| Formula | System | Functional | Result |
|---|---|---|---|
| pristine W(110) | reaction [C6H5N]H* + Mo(NMe2)4 → [C6H5N]Mo(NMe2)3* + HNMe2 (Mo(NMe2)4 = tetrakis(dimethylamido)molybdenum) at a full inhibitor layer of aniline (bound by aniline → C6H6N* + ½ H2; 2.7 per nm²), 1.48 nm² cell | r2SCAN+rVV10 | Bader charge of the reacting H atom at the transition state 0.47 e; Bader charge of the reacting Mo atom at the transition state 1.93 e |
| TiN(111) + 1 ML O (next-layer N sites) + 1/3 ML H (on O) | reaction O-H* + Hf(OiPr)4 → O-Hf(OiPr)3* + iPrOH (Hf(OiPr)4 = tetraisopropoxohafnium), 1.62 nm² cell | r2SCAN+rVV10 | Bader charge of the reacting H atom at the transition state 0.65 e; Bader charge of the reacting Hf atom at the transition state 2.69 e |